Formula	System	Theory	Remark	Log10 of the uptake rate on bare SiGe over that on SiO2 (400 °C)	Log10 of the uptake rate on bare SiGe over that on SiO2 (500 °C)
bare Si0.5Ge0.5(100), with buckled dimers (p(2×2)) versus amorphous SiO2 with 4.1 OH per nm²	initial uptake of SiHCl3 with no inhibitor, precursor pressure of 10 Pa	transition-state theory on rev-vdW-DF2//r²SCAN+rVV10 (no better than guessing on published processes)	this method missed its lab check on sticking probabilities; first steps on ideal surfaces, not a film's selectivity; one patch of a glass that a learned potential made; the slab has a lower form; this approach missed its lab check on selectivity	3.5	2.7